Formula & Space group & Case & Method & Result \\
\hline
In-Bi compound In$_{4}$Bi & C2/m & (001)-oriented surface, d$_{slab}$ = 11.0 Å & hybrid DFT (HSE06) & calculated energy gap 0.00 eV \\
Hf4C2SbAs & P-6m2 & - & hybrid DFT (HSE06) & electronic DOS in a window of about ±0.2 eV centered on the Fermi energy 0.426 states/eV per atom \\